Computed values

HSE03 run on Hf₅AlPb₂ (I4/mcm), (101)-oriented surface, thickness t = 12.3 Å finished: electronic density of states near the Fermi level (within about 0.2 eV) = 0.729 states/eV per atom
optPBE-vdW run on ZrCo₂Zn (Fm3̄m), Ni_Co, 1 out of 16 finished: electronic density of states near the Fermi level (within about 0.4 eV) = 0.612 states/eV per atom
r2SCAN+rVV10 run on Zr₄GaCo (I422) finished: electronic density of states near the Fermi level (within about 0.4 eV) = 1.129 states/eV per atom
optB88-vdW+U run on NaMnSi2O6 (C2/c), neutral Mn vacancy, 40-atom cell finished: cell spin magnetic moment = 9 μ_B, maximum atom-resolved spin moment = 3.081 μ_B
GGA-PBEsol run on CaMg2PBi (P3m1), (11-20) surface, 6.7 Å film finished: CBM depth below vacuum = 3.74 eV
GGA-PBEsol run on Ga₃AlBAs₅ (Imm2), (100)-oriented surface, thickness t = 7.7 Å finished: surface energy = 0.70 J m-2
HISS run on HfSSe (P1), As_Se (site 1 of 5), 1 out of 10 (remark: doubtful) finished: cell spin magnetic moment = 1 μ_B
r2SCAN+SOC run on Au₄Ag₂Cd₃ (C2/m) finished: calculated energy band gap = 0.00 eV
PBEsol+D3(BJ) run on BaCa₂MgSe₄ (Cmcm) finished: calculated widest DOS gap near the Fermi level E_F = 1.840 eV, calculated gap between the highest occupied and lowest unoccupied levels = 1.840 eV
GGA-PBEsol run on NaMgSO4F (C2/c), neutral Mg-on-Na antisite, 32-atom cell finished: calculated widest DOS gap near the Fermi level E_F = 5.131 eV, calculated gap between the highest occupied and lowest unoccupied levels = 0.000 eV
r²SCAN run on BaRh₂Sn (P6₃/mmc), (101̄0)-oriented surface, thickness t = 3.9 Å finished: average nearest-neighbour interatomic distance = 2.676 angstrom, slab thickness d between the centres of the outermost atoms = 3.841 angstrom, minimum interatomic distance = 2.663 angstrom
r²SCAN run on Mg2Ga (P63/mmc), (0001) surface, 21.6 Å film finished: surface energy = 0.64 J m-2